Relaxed structures from a DFT study of the aqueous equilibrium [Mo(H2O)6]³⁺ + HPO4²⁻ ⇌ [Mo(HPO4)(H2O)5]⁺ + H2O; ligand, in any protonation state: phosphate

They can include metastable forms and fragments. Learned potentials proposed many of the starting structures.

A dissolved species (11 H, 1 Mo, 9 O and 1 P atoms, charge +1, quartet), relaxed in B3LYP-D4 in a continuum of water:
22
pbc="F F F"
Mo 0.686 0.228 -0.002
O -0.94 -0.415 -1.059
P -2.263 -0.903 -0.365
O -2.882 0.263 0.385
O -1.976 -2.143 0.455
O -3.235 -1.376 -1.554
O 0.965 1.873 -1.376
O 2.404 0.975 1.12
O -0.68 1.392 1.164
O 2.081 -0.916 -1.196
O 0.431 -1.506 1.226
H -3.593 -0.645 -2.086
H 0.191 2.141 -1.903
H 1.357 2.693 -1.027
H 2.257 1.304 2.023
H 3.207 0.426 1.154
H -0.556 1.38 2.128
H -1.631 1.072 0.976
H 1.987 -1.884 -1.168
H 2.154 -0.675 -2.136
H 0.528 -1.388 2.186
H -0.493 -1.899 1.057

A dissolved species (11 H, 1 Mo, 9 O and 1 P atoms, charge +1, quartet), relaxed in B3LYP-D4 in a continuum of water:
22
pbc="F F F"
Mo 0.445 -0.171 -0.476
O -1.435 0.477 0.164
P -1.718 0.759 1.653
O -0.88 1.864 2.217
O -1.541 -0.61 2.423
O -3.245 1.147 1.837
O 1.308 1.394 0.741
O 0.354 1.238 -2.169
O -0.46 -1.728 -1.679
O 2.41 -0.78 -1.203
O 0.454 -1.47 1.099
H 1.296 -1.532 1.577
H -0.499 1.679 -2.326
H -0.266 -1.74 -2.632
H 3.184 -0.373 -0.777
H 1.665 2.157 0.256
H -0.342 -2.64 -1.362
H -3.884 0.478 1.534
H 0.666 0.935 -3.039
H -0.719 -1.094 2.019
H 0.617 1.749 1.374
H 2.59 -1.736 -1.232

A dissolved species (9 H, 1 Mo, 8 O and 1 P atoms, charge +1, quartet), relaxed in B3LYP-D4 in a continuum of water:
19
pbc="F F F"
Mo -0.265 0.106 0.074
O 1.022 0.218 -1.573
P 1.088 -1.327 -1.838
O 0.122 -1.805 -0.701
O 0.799 -1.786 -3.217
O 2.57 -1.835 -1.482
O -0.48 2.206 0.615
O -2.007 0.256 -1.19
O 1.435 -0.048 1.398
O -1.619 -0.298 1.742
H -0.115 2.495 1.47
H -1.853 0.279 -2.151
H 2.296 0.224 1.036
H -1.497 0.209 2.564
H 2.865 -1.61 -0.583
H 1.362 0.36 2.278
H -1.363 2.61 0.544
H -1.728 -1.227 2.009
H -2.632 0.976 -0.994

A dissolved species (11 H, 1 Mo, 9 O and 1 P atoms, charge +1, quartet), relaxed in B3LYP-D4 in a continuum of water:
22
pbc="F F F"
Mo 0.612 0.255 -0.028
O -1.019 -0.488 -1.011
P -2.29 -1.021 -0.257
O -2.937 0.131 0.488
O -1.916 -2.227 0.579
O -3.279 -1.57 -1.4
O 0.752 1.924 -1.399
O 2.319 1.021 1.097
O -0.768 1.409 1.132
O 1.951 -0.839 -1.326
O 0.466 -1.448 1.263
H -3.679 -0.871 -1.944
H 1.63 2.15 -1.753
H 0.343 2.761 -1.119
H 2.718 1.859 0.803
H 3.059 0.418 1.286
H -0.606 1.463 2.088
H -1.706 1.032 1
H 2.702 -1.3 -0.912
H 1.532 -1.483 -1.924
H 0.557 -1.281 2.217
H -0.439 -1.896 1.121

A dissolved species with 12 outer waters (35 H, 1 Mo, 21 O and 1 P atoms, charge +1, quartet), relaxed in B3LYP-D4 in a continuum of water:
58
pbc="F F F"
Mo 1.037 -0.628 0.761
O -0.966 -0.288 1.283
P -1.483 -0.173 2.732
O -0.875 0.979 3.482
O -1.155 -1.561 3.429
O -3.042 -0.043 2.71
O 1.625 0.835 2.24
O 0.844 0.892 -0.724
O 0.487 -2.081 -0.729
O 3.106 -0.906 0.167
O 1.011 -2.141 2.201
H 1.822 -2.258 2.719
H 0.081 1.533 -0.686
H -0.076 -1.771 -1.494
H 3.69 -0.138 0.277
H 1.777 1.747 1.847
H 0.124 -2.925 -0.355
H -3.521 -0.623 2.006
H 1.553 1.309 -1.272
H -0.248 -1.903 3.066
H 0.883 0.968 2.879
H 3.181 -1.205 -0.792
O -0.927 3.263 1.971
H -0.958 2.484 2.583
H -1.431 3.969 2.403
O 2.315 2.24 -2.5
H 1.678 3.005 -2.499
H 3.205 2.612 -2.419
O -1.243 2.55 -0.654
H -1.279 2.809 0.299
H -1.907 1.839 -0.786
O -0.779 -1.051 -2.832
H 0.006 -0.628 -3.261
H -1.132 -1.675 -3.483
O 2.918 -1.897 -2.263
H 2.543 -1.228 -2.884
H 2.121 -2.343 -1.917
O -2.691 -3.605 1.953
H -2.333 -3.018 2.646
H -1.877 -3.898 1.483
O 1.746 3.314 1.293
H 0.79 3.454 1.494
H 1.798 3.293 0.324
O -0.196 -4.11 0.856
H 0.249 -4.97 0.811
H 0.337 -3.545 1.482
O -4.122 -1.516 0.896
H -3.629 -2.349 1.105
H -3.695 -1.14 0.097
O 0.369 4.1 -2.286
H -0.078 4.361 -3.105
H -0.3 3.59 -1.774
O 1.589 -0.032 -3.836
H 1.727 0.005 -4.794
H 1.875 0.845 -3.483
O -2.551 0.045 -0.901
H -2.023 -0.307 -1.648
H -1.97 -0.092 -0.117

A dissolved species with 12 outer waters (35 H, 1 Mo, 21 O and 1 P atoms, charge +1, quartet), relaxed in B3LYP-D4 in a continuum of water:
58
pbc="F F F"
Mo -0.175 0.183 -0.127
O -1.91 0.915 0.799
P -2.066 0.927 2.33
O -1.083 1.833 3.018
O -1.916 -0.579 2.812
O -3.531 1.35 2.7
O 0.919 1.588 1.067
O -0.481 1.71 -1.661
O -1.328 -1.266 -1.251
O 1.654 -0.469 -1.1
O 0.021 -1.263 1.36
H 0.861 -1.19 1.863
H -1.393 1.672 -2.063
H -1.284 -1.164 -2.243
H 2.46 -0.361 -0.516
H 1.305 2.383 0.584
H -1.057 -2.191 -1.022
H -4.26 0.883 2.161
H 0.135 1.582 -2.422
H -1.088 -0.987 2.312
H 0.363 1.911 1.814
H 1.658 -1.428 -1.404
O -0.306 -3.459 -0.058
H -0.812 -4.173 0.355
H -0.154 -2.751 0.637
O 2.058 3.553 -0.229
H 1.754 3.536 -1.15
H 2.983 3.192 -0.248
O -2.826 1.286 -2.876
H -2.41 0.574 -3.409
H -3.118 1.952 -3.517
O 1.667 -3 -1.871
H 0.966 -3.354 -1.274
H 1.306 -3.084 -2.767
O -3.555 -1.906 0.661
H -2.983 -1.622 -0.076
H -3.026 -1.697 1.453
O 1.044 0.942 4.469
H 0.729 0.52 5.282
H 0.225 1.232 3.993
O 4.503 2.409 -0.011
H 5.037 2.341 -0.817
H 4.26 1.48 0.216
O -1.146 -0.707 -3.849
H -1.184 -1.374 -4.551
H -0.268 -0.264 -3.927
O 1.201 0.717 -3.547
H 1.656 0.293 -2.786
H 1.889 1.074 -4.127
O -5.318 0.091 1.296
H -5.568 0.607 0.514
H -4.762 -0.655 0.952
O 3.692 -0.164 0.581
H 3.272 -0.355 1.461
H 4.4 -0.818 0.479
O 2.35 -0.796 2.851
H 2.72 -1.501 3.403
H 1.918 -0.156 3.479

A dissolved species with 12 outer waters (35 H, 1 Mo, 21 O and 1 P atoms, charge +1, quartet), relaxed in B3LYP-D4 in a continuum of water:
58
pbc="F F F"
Mo -0.101 0.229 -0.937
O -1.864 -0.569 -1.706
P -2.965 -1.247 -0.843
O -3.514 -0.266 0.178
O -2.443 -2.554 -0.26
O -4.129 -1.686 -1.862
O -0.324 1.98 -2.138
O 1.706 1.008 -0.015
O -1.34 1.182 0.542
O 1.074 -0.648 -2.492
O 0.065 -1.588 0.195
H -4.605 -0.937 -2.26
H 0.417 2.275 -2.743
H -0.669 2.777 -1.64
H 1.546 1.652 0.73
H 2.308 0.318 0.374
H -1.036 1.035 1.488
H -2.253 0.768 0.485
H 1.179 -1.651 -2.477
H 1.971 -0.243 -2.58
H 0.38 -1.554 1.139
H -0.774 -2.114 0.164
O 1.128 -1.375 2.628
H 2.035 -1.204 2.285
H 1.19 -2.157 3.197
O 1.275 -3.264 -2.492
H 1.861 -3.563 -1.78
H 0.382 -3.643 -2.272
O -0.676 0.676 3.049
H -0.018 -0.053 2.992
H -1.553 0.218 3.148
O -1.204 -4.231 -1.992
H -1.221 -5.118 -1.602
H -1.682 -3.651 -1.344
O -3.069 -0.648 2.926
H -3.3 -0.472 1.985
H -2.824 -1.602 2.905
O -1.408 3.792 -0.531
H -1.552 3.013 0.044
H -0.716 4.314 -0.056
O 1.225 2.597 2.102
H 1.976 2.634 2.715
H 0.521 2.113 2.582
O 3.279 0.937 -2.409
H 4.23 0.75 -2.422
H 3.056 1.179 -1.489
O -2.447 -3.308 2.358
H -1.53 -3.56 2.543
H -2.456 -3.068 1.397
O 3.357 -0.78 1.154
H 4.174 -0.386 1.498
H 3.643 -1.528 0.605
O 0.611 5.011 0.892
H 0.299 5.656 1.545
H 0.835 4.205 1.412
O 1.647 2.648 -3.793
H 1.923 3.575 -3.724
H 2.382 2.127 -3.394

A dissolved species with 12 outer waters (35 H, 1 Mo, 21 O and 1 P atoms, charge +1, quartet), relaxed in B3LYP-D4 in a continuum of water:
58
pbc="F F F"
Mo 0.613 0.425 -0.537
O -0.865 -0.492 -1.7
P -2.177 -1.114 -1.122
O -3.025 -0.009 -0.501
O -1.856 -2.274 -0.206
O -2.954 -1.744 -2.379
O 0.816 2.123 -1.84
O 1.991 1.382 0.802
O -0.987 1.484 0.404
O 2.238 -0.485 -1.616
O 0.506 -1.375 0.629
H -3.282 -1.082 -3.012
H 0.015 2.386 -2.396
H 1.139 2.931 -1.41
H 1.754 1.341 1.77
H 2.939 1.102 0.682
H -1.052 1.629 1.387
H -1.857 1.084 0.131
H 2.332 -1.465 -1.45
H 2.228 -0.338 -2.616
H 0.559 -1.367 1.639
H -0.337 -1.862 0.397
O 1.128 1.221 3.339
H 1.548 1.721 4.055
H 0.178 1.493 3.328
O 4.352 0.417 0.021
H 3.83 0.075 -0.736
H 4.961 1.067 -0.36
O -3.585 2.08 -2.156
H -3.952 2.789 -1.607
H -3.418 1.328 -1.533
O -3.455 0.003 2.31
H -3.406 0.025 1.328
H -3.037 -0.865 2.531
O 2.127 -0.108 -4.206
H 2.552 0.726 -4.459
H 1.151 0.039 -4.345
O -2.102 -2.378 2.582
H -2.049 -2.408 1.599
H -1.211 -2.088 2.869
O -0.564 0.145 -4.345
H -0.714 -0.195 -3.431
H -0.8 1.091 -4.25
O -1.249 2.678 -3.343
H -1.297 3.565 -3.732
H -2.126 2.516 -2.895
O -1.529 1.739 3.005
H -2.29 1.108 2.851
H -1.924 2.596 3.227
O 0.534 -1.452 3.227
H 0.822 -0.539 3.456
H 1.239 -2.065 3.547
O 2.273 -3.022 -0.803
H 3.102 -3.278 -0.37
H 1.701 -2.677 -0.085
O 2.439 -3.258 4.027
H 3.187 -3.292 3.409
H 2.844 -3.075 4.889
